Calculated properties

bare W(110) surface, reaction [S]* + MoCl5 → Cl* + [S]MoCl4* at a full inhibitor layer of benzenethiol (bound by PhSH → C6H5* + S* + ½ H2; 2.0 per nm²), 1.48 nm² cell / rev-vdW-DF2//r2SCAN+rVV10 (remark: not checked against measurements) / ΔE, separated reactants → adsorbed products: -1.88 eV / reaction energy to the fully separated products, referenced to the separated reactants: 0.98 eV
bare Ru(0001) surface, reaction Ru(chd)(CO)3 → Ru(chd)(CO)2* + CO* (Ru(chd)(CO)3 = tricarbonyl(1,3-cyclohexadiene)ruthenium) at a full inhibitor layer of bis(dimethylamino)dimethylsilane (bound by SiMe2(NMe2)2 → SiC6H17N2* + ½ H2; 1.9 per nm²), 1.57 nm² cell / r2SCAN+rVV10 (remark: not checked against measurements; the inhibitors move aside, over an unknown barrier) / ΔE, separated reactants → adsorbed products: -2.94 eV